| Crystal | Space group | experimental value | Method | Formation enthalpy [eV per atom] |
|---|---|---|---|---|
| Y2Sc6Zr | P6/mmm | - | r2SCAN meta-GGA | 0.09 |
| MgTe | P63/mmc | MgTe (phase not stated): formation enthalpy -209.3 kJ/mol (298.15 K) | r2SCAN+rVV10 | -1.00 |
| ordered MnSe1.5S0.5 | P-3m1 | - | r2SCAN+rVV10 | -0.71 |
| Sr2YCu3O6 | P4/mmm | - | r2SCAN meta-GGA | -2.13 |
| MgCoCu | Imma | - | r2SCAN meta-GGA | 0.03 |
| TiTaNb2C4 | P2/m | - | r2SCAN meta-GGA | -0.77 |
| Mg2HfIn | P4/mmm | - | r2SCAN meta-GGA | -0.14 |
| Zr5SnSb3 | P63/mcm | - | r2SCAN meta-GGA | -0.76 |
| Pd(NO3)2·2H2O | P21/c | - | r2SCAN+rVV10 | -0.65 |
| C7H9N | C2/c | - | r2SCAN+rVV10 | -0.07 |
| Li2CuPa2S6 | C2/m | - | r2SCAN meta-GGA | -1.51 |
| La6Fe2In | Immm | - | r2SCAN meta-GGA | -0.07 |
| HgI2Cl8 | C2/c | - | r2SCAN+rVV10 | -0.46 |
| AgMnPuO6 | P-31c | - | r2SCAN meta-GGA | -1.81 |
| Ba2SiS4 | Ama2 | - | r2SCAN+rVV10 | -1.85 |
| Sc3Np(BO3)4 | R3 | - | r2SCAN+U | -3.32 |
| Na4Sr2SiP4 | Cc | - | r2SCAN meta-GGA | -0.82 |
| Cr2GeSe4 | Pnma | - | r2SCAN meta-GGA | -0.55 |
| SrPbGeO5 | C2/c | - | r2SCAN meta-GGA | -1.95 |
| Sr5Ag4Zn | P4/mmm | - | r2SCAN meta-GGA | -0.21 |
| ZrRuZn11 | C2/m | - | r2SCAN meta-GGA | -0.15 |
| Cu3Se2Cl | Cc | - | r2SCAN meta-GGA | -0.32 |
| RbKNa2Te2 | P4mm | - | r2SCAN+rVV10 | -1.20 |
| K2AgPu2S6 | C2/m | - | r2SCAN+rVV10 | -1.39 |